{"formula": "hydrogen abstraction from NH3* by acac*, yielding NH2* and Hacac*, on Mo(110)", "case": "Hacac: acetylacetone (enol), acac: acetylacetonate", "xc": "RPBE//rev-vdW-DF2", "remark": "not checked against measurements", "energy of reaction with all species adsorbed separately [eV]": 0.61}
{"formula": "decomposition of surface-bound CH2OH to surface-bound HCHO and hydrogen adatom on Pt(111)", "xc": "r²SCAN+rVV10//rev-vdW-DF2", "remark": "not checked against measurements", "energy of reaction with all species adsorbed separately [eV]": 0.19}
{"formula": "the reaction MoI* + H* → Mo* + HI* on Mo/N-terminated β-Mo2N(001)", "xc": "r²SCAN+rVV10//rev-vdW-DF2", "remark": "this method puts whole depositions too far uphill", "energy of reaction with all species adsorbed separately [eV]": 2.53}
{"formula": "amorphous SiO2 with 4.1 OH per nm²", "case": "reaction O-H* + SiH(NMe2)3 → O-SiH(NMe2)2* + HNMe2 (SiH(NMe2)3 = tris(dimethylamino)silane), 1.45 nm² cell", "xc": "ωB97M-V//r²SCAN+rVV10", "remark": "not checked against measurements; one patch of a glass that a learned potential made; the slab has a lower form", "ΔE, separated reactants → adsorbed products [eV]": -1.29, "ΔE_rxn (separated reactants → separated products) [eV]": -1.02, "desorption energy of the gaseous by-product [eV]": 0.27}
{"formula": "the reaction CHNH2* → CHNH* + H* on Ir(111)", "xc": "RPBE//rev-vdW-DF2", "remark": "not checked against measurements", "energy of reaction with all species adsorbed separately [eV]": 0.09}
{"formula": "Si(001)-(2×1) with all other surface sites capped by H", "case": "reaction SiH2Cl2(g) → SiH2Cl* + Cl* (dissociative adsorption; SiH2Cl goes to the As atom and Cl to the Si atom) at the two atoms of one dimer (bare Si and bare As), A = 2.36 nm² per surface cell", "xc": "HSE06-D3(BJ)//r²SCAN+rVV10", "remark": "not checked against measurements; its electronic state is in doubt", "reaction energy ΔE, separated reactants → product [eV]": -0.59}
{"formula": "the reaction NHNH* → 2 NH* on Ru(10-11)", "xc": "optB88-vdW//rev-vdW-DF2", "remark": "not checked against measurements", "energy of reaction with all species adsorbed separately [eV]": -1.75}
{"formula": "decomposition of surface-bound WO2Cl2 to surface-bound WOCl2 and oxygen adatom on W(110)", "xc": "r²SCAN+rVV10//rev-vdW-DF2", "remark": "this method puts whole depositions too far uphill; a pose with a barely broken bond is lower", "energy of reaction with all species adsorbed separately [eV]": -0.80}
{"formula": "pristine amorphous HfO2", "case": "reaction [C2H6N]* + MoO2Cl2 → Cl* + [C2H6N]MoO2Cl at a full inhibitor layer of (dimethylamino)trimethylsilane (bound by SiMe3(NMe2) → SiC3H9* + C2H6N*; 0.8 per nm²), A = 1.19 nm² per cell", "xc": "optB88-vdW//r²SCAN+rVV10", "remark": "not checked against measurements; one patch of a glass that a learned potential made", "ΔE_rxn (separated reactants → separated products) [eV]": -0.73}
{"formula": "CCHCHCHCCH2CH2CO* + O* -> CCHCHCHCCHCH2CO* + OH* on Rh (111)", "xc": "RPBE//rev-vdW-DF2", "remark": "not checked against measurements", "energy of reaction with all species adsorbed separately [eV]": 0.43}
{"formula": "HN(CH3)2(a) → N(CH3)2(a) + H(a) on NiSi(111)-Ni/Si", "xc": "RPBE//rev-vdW-DF2", "remark": "not checked against measurements", "energy of reaction with all species adsorbed separately [eV]": -0.35}
{"formula": "C6* (chain) → CCCC* + C2* on Si-terminated CoSi2(111)", "case": "chain-C6: a chain of bare carbon atoms", "xc": "optB88-vdW//rev-vdW-DF2", "remark": "not checked against measurements; the surface itself rearranges", "energy of reaction with all species adsorbed separately [eV]": 0.33}
{"formula": "clean TiN(100)", "case": "reaction [C6H6N]* + MoCl5 → Cl* + [C6H6N]MoCl4 at a full inhibitor layer of aniline (bound by aniline → C6H6N* + ½ H2; 4.5 per nm²), A = 1.78 nm² per cell", "xc": "optB88-vdW//r²SCAN+rVV10", "remark": "not checked against measurements; in the adsorbed product the ligand only bridges to the surface; other bonds change too", "ΔE, separated reactants → adsorbed products [eV]": -1.04}
{"formula": "surface reaction HCN* → CN* + H* on the Si-terminated IrSi(011) surface (axes b < a < c)", "xc": "rev-vdW-DF2", "remark": "not checked against measurements", "energy of reaction with all species adsorbed separately [eV]": 0.09}
{"formula": "Al(CH2CHCH2)Cl(a) → Al(CH2CHCH2)(a) + Cl(a) on NiAl(110)-Al/Ni", "xc": "RPBE//rev-vdW-DF2", "remark": "this method puts whole depositions too far uphill", "energy of reaction with all species adsorbed separately [eV]": 0.56}
{"formula": "the reaction CH3CH2CH2CH* → CH3CH2CH2C* + H* on Si-terminated tetragonal WSi2(112)", "xc": "r²SCAN+rVV10//rev-vdW-DF2", "remark": "not checked against measurements", "energy of reaction with all species adsorbed separately [eV]": -0.41}
{"formula": "m-ZrO2(-111) hydroxylated with 4.5 bridging OH nm⁻²", "case": "reaction Ru(tmm)(CO)3 → Ru(tmm)(CO)2* + CO (Ru(tmm)(CO)3 = tricarbonyl(trimethylenemethane)ruthenium) at a full inhibitor layer of aniline (bound by aniline + OH* → C6H6N* + H2O; 2.3 per nm²), A = 1.33 nm² per cell", "xc": "r²SCAN+rVV10", "remark": "not checked against measurements; other bonds change too", "ΔE_rxn (separated reactants → separated products) [eV]": 0.53}
{"formula": "reaction of adsorbed N,N'-dimethylacetamidinate with adsorbed N2H4 to give adsorbed N,N'-dimethylacetamidine and adsorbed NH2NH on Cu(111)", "case": "HMe-amd: N,N'-dimethylacetamidine, Me-amd: N,N'-dimethylacetamidinate", "xc": "RPBE//rev-vdW-DF2", "remark": "not checked against measurements", "energy of reaction with all species adsorbed separately [eV]": 0.16}
{"formula": "bare silicon (001) wafer surface, 2×1 reconstructed", "case": "reaction Sn (second layer) + Si (top layer) → Sn (top layer) + Si (second layer) (direct exchange between the top two layers; the two bonded atoms swap places directly, with no adatom or vacancy to help), A = 2.36 nm² per surface cell", "xc": "HSE06-D3(BJ)//r²SCAN+rVV10", "remark": "not checked against measurements; a bare dimer is flat rather than buckled in some state; its electronic state is in doubt", "reaction energy ΔE [eV]": -0.40, "reaction energy to the product at the most stable site found [eV]": -0.67}
{"formula": "Si(100)-(2×1), with one H on each dimer atom", "case": "etch step (*Si)2(*SiH)SiH + F2(g) → (*Si)2SiHF + *SiHF (F2 breaking the Si-Si dimer bond; doped with As; As in place of a subsurface Si, two bonds from the site), 1.18 nm² cell", "xc": "r²SCAN+rVV10", "remark": "not checked against measurements", "ΔE_rxn (separated reactants → product) [eV]": -7.74}
{"formula": "Si0.5Ge0.5(100)(2×1) at 1 ML Cl coverage (one Cl on each dimer atom)", "case": "reaction SiH3Me → SiH2Me* + H* (SiH3Me = methylsilane), A = 1.22 nm² per cell", "xc": "r²SCAN+rVV10", "remark": "not checked against measurements; one random arrangement of the alloy", "ΔE, separated reactants → adsorbed products [eV]": 0.36}
{"formula": "a-Al2O3 slab with 7.2 surface OH per nm²", "case": "reaction [C6H13S]* + MoO2Cl2 → Cl* + [C6H13S]MoO2Cl at a full inhibitor layer of hexanethiol (bound by HexSH + OH* → C6H13S* + H2O; 4.5 per nm²), A = 1.11 nm² per cell", "xc": "ωB97M-V//r²SCAN+rVV10", "remark": "not checked against measurements; one patch of a glass that a learned potential made; the separated products may be too high; the slab has a lower form", "ΔE_rxn (separated reactants → separated products) [eV]": 0.38}
{"formula": "wurtzite CoO(0001) with 5.7 bridging OH per nm² (a model of native cobalt oxide)", "case": "reaction Ru(EtCp)2 → C14H17Ru* + H* (by C-H scission, and then H2O leaves to the gas; Ru(EtCp)2 = bis(ethylcyclopentadienyl)ruthenium) at a full inhibitor layer of acetylacetone (enol) (bound by Hacac + OH* → C5H7O2* + H2O; 2.8 per nm²), less one molecule per cell,, A = 1.40 nm² per cell", "xc": "HSE06-D3(BJ)//r²SCAN+rVV10", "remark": "not checked against measurements", "ΔE, separated reactants → adsorbed products [eV]": 0.31, "ΔE_rxn (separated reactants → separated products) [eV]": 1.16}
{"formula": "reaction of adsorbed Al(CH3CH(CH2)CH3)2 with adsorbed TiCl4 to form adsorbed Al(CH3CH(CH2)CH3)2Cl and TiCl3 on the Al-terminated (110) surface of γ-TiAl", "xc": "rev-vdW-DF2", "remark": "this method puts whole depositions too far uphill", "energy of reaction with all species adsorbed separately [eV]": 0.32}